1. bare cubic TaN(100), recoil ejection of N from the surface, kick 50° from the outward normal at a random open azimuth to the N atom, which has 5 N-Ta bonds to the surface and is outermost, 0.77 nm² cell at 0 K, one trajectory after a recoil of 11.22 eV: r2SCAN molecular dynamics F_restoring on N at t = 74.46 fs 0.25 eV/Å
2. initially bare Cu(111), then modified (added N: 9.1 per nm²), recoil ejection of N from the surface, kick along the outward normal to the N atom, which has 3 N-Cu bonds to the surface and is outermost, 0.66 nm² cell at 0 K, one trajectory after a recoil of 5.748 eV: r2SCAN molecular dynamics F_restoring on N at t = 6.23 fs 4.49 eV/Å, F_restoring on N at t = 13.92 fs 3.51 eV/Å, F_restoring on N at t = 24.81 fs 1.91 eV/Å, F_restoring on N at t = 37.88 fs 0.91 eV/Å, F_restoring on N at t = 60.34 fs 0.20 eV/Å, F_restoring on N at t = 88.41 fs 0.07 eV/Å